Crystal  System  Method  Remark  Electronic adsorption energy ΔE_ads, exothermic negative [eV]
SiHMe3 adsorbed on amorphous SiO2 with 4.1 Si-CH3 per nm²  coverage 0.69 per nm², intact  rev-vdW-DF2//r2SCAN+rVV10  not checked against measurements; one small patch, and a learned potential made the glass  -0.41